Calculated properties

LiLaSnP2 (Pmmm)
functional: GGA-PBE
E_form: -0.76 eV/atom

Hg2SSe (P3m1)
functional: DFT-LDA
E_form: -0.23 eV/atom

ZrSi3O8 (C2)
functional: RPBE
remark: doubtful: it includes the strain energy of another functional's geometry
E_form: -2.76 eV/atom

CrCoAs (P-62m)
functional: AM05
remark: not the ground state; doubtful: it includes the strain energy of another functional's geometry
E_form: -0.18 eV/atom